Calculated properties

HSE06 run on Sr3BaTe2Se2 (space group R3m) finished: calculated band gap = 2.47 eV
HSE06 run on magnesium carbonate (space group R32) finished: calculated band gap = 7.07 eV
HSE06 run on HgMg11B18O39 (space group P3m1) finished: calculated band gap = 5.27 eV
HSE06 run on ScYLaSrO5Cl (space group Pcca) finished: calculated band gap = 5.64 eV
HSE06 run on PdBa4Se5 (space group I4/m) finished: calculated band gap = 0.93 eV
r2SCAN run on CaCu5-type LaCo5 (space group P6/mmm) finished: calculated band gap = 0.00 eV
HSE06 run on iron(III) tantalate (space group P2/c) finished: calculated band gap = 4.05 eV
HSE06 run on MgSrTe2 (space group P21/c) finished: calculated band gap = 2.70 eV